Simulation summary

MgFe2SbO6 (No. 1) by r2SCAN+U => mean Bader charge on magnesium atoms 1.77 e, mean Bader charge on iron atoms 1.69 e, mean Bader charge on antimony atoms 3.03 e, mean Bader charge on oxygen atoms -1.36 e
SrCu2GeSe4 (No. 23) by r²SCAN => mean Bader charge on strontium atoms 1.57 e, mean Bader charge on copper atoms 0.35 e, mean Bader charge on germanium atoms 1.02 e, mean Bader charge on selenium atoms -0.82 e
GaTeSe2 (No. 6) by r2SCAN+rVV10 => mean Bader charge on gallium atoms 0.97 e, mean Bader charge on tellurium atoms 0.26 e, mean Bader charge on selenium atoms -0.61 e
Mg3Rh5B2 (No. 127) by r²SCAN => mean Bader charge on magnesium atoms 1.61 e, mean Bader charge on rhodium atoms -0.98 e, mean Bader charge on boron atoms 0.03 e
KNaCaMg5Si8O22F2 (No. 5) by r²SCAN => mean Bader charge on fluorine atoms -0.91 e
C12H11F3N6 (No. 2) by r2SCAN+rVV10 => mean Bader charge on carbon atoms 0.71 e, mean Bader charge on hydrogen atoms 0.10 e, mean Bader charge on nitrogen atoms -1.27 e, mean Bader charge on fluorine atoms -0.68 e
KAu2PuBr8 (No. 2) by r2SCAN+rVV10 => mean Bader charge on potassium atoms 0.84 e, mean Bader charge on gold atoms 0.31 e, mean Bader charge on plutonium atoms 2.05 e, mean Bader charge on bromine atoms -0.44 e
Sr4Tl2N (I41/amd) by r²SCAN => mean Bader charge on strontium atoms 1.29 e, mean Bader charge on thallium atoms -1.56 e, mean Bader charge on nitrogen atoms -2.04 e